First-principles data

Calculations on a two-dimensional (2D) nanosheet of CaCdCl4 (uniaxially strained in-plane by +3%, normal to a shortest lattice vector) with RPBE yield a strain energy E_s of 2.231 meV atom⁻¹ and an in-plane uniaxial stress (+ tensile, − compressive) of 0.598 N/m.

With EAM (force field), we obtain for AgAuPt2 in No. 12 (strained +2.25% in shear between [100] and [010]) a strain energy E_s of 0.870 meV atom⁻¹ and a shear component of the stress tensor of 0.794 GPa.

With LDA, we obtain for GeSeSnTe in No. 25 ((001) plane strained biaxially by +0.75%) a strain energy E_s of 1.025 meV atom⁻¹ and a half-trace of the in-plane stress tensor (compression negative) of 0.806 GPa.

With PBE, we obtain for BrMg2P in No. 156 ((0001) plane strained biaxially by -2.4%) a strain energy E_s of 9.872 meV atom⁻¹ and a half-trace of the in-plane stress tensor (compression negative) of -2.889 GPa.

With PET-MAD-S 1.6 (machine-learned potential), we obtain for O8Sn3Ti in No. 71 (uniaxial [100] strain of -1.5%) a strain energy E_s of 2.799 meV atom⁻¹ and a σ_uniaxial (tensile > 0) of -5.102 GPa.

Calculations on GaO3Sc in No. 148 (uniaxial [11-20] strain of +1.5%) with PBEsol yield a strain energy E_s of 1.517 meV atom⁻¹ and a σ_uniaxial (tensile > 0) of 3.224 GPa.

Calculations on In2Ni3Pd in No. 187 ((0001) plane strained biaxially by -1%) with PET-OMat-S (machine-learned potential) yield a strain energy E_s of 2.661 meV atom⁻¹ and a half-trace of the in-plane stress tensor (compression negative) of -2.621 GPa.

With PET-OMAD-S (machine-learned potential), we obtain for L12 Cu3Pd in No. 221 (+2% equibiaxial strain in (111), other strain components zero) a strain energy E_s of 11.20 meV atom⁻¹ and a half-trace of the in-plane stress tensor (compression negative) of 6.805 GPa.

With PET-OMAD-S (machine-learned potential), we obtain for O9Pb3Sn2Zr in No. 25 (+1% equibiaxial strain in (001), other strain components zero) a strain energy E_s of 2.664 meV atom⁻¹ and a half-trace of the in-plane stress tensor (compression negative) of 2.974 GPa.

With PET-OMAD-S (machine-learned potential), we obtain for CdO3Sn2 in No. 12 (+2.4% strain along [010], no Poisson relaxation) a strain energy E_s of 4.718 meV atom⁻¹ and a σ_uniaxial (tensile > 0) of 3.513 GPa.

With PET-OMat-S (machine-learned potential), we obtain for MnFeCo2 in P4mm (+1% uniaxial strain along [100], other dimensions held) a strain energy E_s of 0.681 meV atom⁻¹ and a σ_uniaxial (tensile > 0) of 1.791 GPa.

With PET-OMat-S (machine-learned potential), we obtain for GeSe2Sn in No. 166 ((11-20) plane strained biaxially by -3%) a strain energy E_s of 13.56 meV atom⁻¹ and a half-trace of the in-plane stress tensor (compression negative) of -3.051 GPa.

Calculations on Pb2HfNbO6 in P4/mmm (+2.25% biaxial strain in the (100) plane, other dimensions held) with CHGNet 0.3.0 (machine-learned potential) yield a strain energy E_s of 14.26 meV atom⁻¹ and a half-trace of the in-plane stress tensor (compression negative) of 7.111 GPa.

Calculations on AgAuBa2Bi2 in No. 187 (uniaxial [0001] strain of -3%) with LDA yield a strain energy E_s of 4.006 meV atom⁻¹ and a σ_uniaxial (tensile > 0) of -1.271 GPa.

Calculations on Ge4HfN8Si in No. 160 (+1.6% equibiaxial strain in (10-10), other strain components zero) with PBEsol yield a strain energy E_s of 8.649 meV atom⁻¹ and a half-trace of the in-plane stress tensor (compression negative) of 8.264 GPa.

With PBEsol, we obtain for a two-dimensional (2D) nanosheet of CuO2Sn (biaxial strain ε_∥ = -0.75%) a strain energy E_s of 1.707 meV atom⁻¹ and an avg. in-plane σ_2D (tension > 0) of -0.901 N/m.

Calculations on Cu3Ni3Sn2 in No. 6 (uniaxial [100] strain of -1%) with MACE-MPA-0 (machine-learned potential) yield a strain energy E_s of 0.425 meV atom⁻¹ and a σ_uniaxial (tensile > 0) of -1.013 GPa.

With PBE, we obtain for C14GeSi in No. 44 ((001) plane strained biaxially by -1.5%) (remark: doubtful) a strain energy E_s of 8.265 meV atom⁻¹.

With PET-MAD-S 1.6 (machine-learned potential), we obtain for CoNi3Si8 in No. 47 ((001) plane strained biaxially by -1%) a strain energy E_s of 2.642 meV atom⁻¹ and a half-trace of the in-plane stress tensor (compression negative) of -3.374 GPa.

Calculations on CoFe2 in No. 155 ((0001) plane strained biaxially by -0.75%) with PBEsol (remark: doubtful) yield a strain energy E_s of 2.521 meV atom⁻¹.

Calculations on AsClLaRb in No. 160 ((0001) plane strained biaxially by -1%) with SevenNet-0 (machine-learned potential) yield a strain energy E_s of 1.448 meV atom⁻¹ and a half-trace of the in-plane stress tensor (compression negative) of -0.679 GPa.

With PET-OMat-S (machine-learned potential), we obtain for Pt3Sn2Zn3 in No. 187 ((0001) plane strained biaxially by +1.5%) a strain energy E_s of 0.913 meV atom⁻¹ and a half-trace of the in-plane stress tensor (compression negative) of 0.586 GPa.

Calculations on Mg4SeTe3 in No. 156 (+1% equibiaxial strain in (0001), other strain components zero) with PBE yield a strain energy E_s of 1.606 meV atom⁻¹ and a half-trace of the in-plane stress tensor (compression negative) of 0.800 GPa.

With r2SCAN, we obtain for anatase O2Ti in No. 141 ((001) plane strained biaxially by +3%) a strain energy E_s of 19.32 meV atom⁻¹ and a half-trace of the in-plane stress tensor (compression negative) of 9.101 GPa.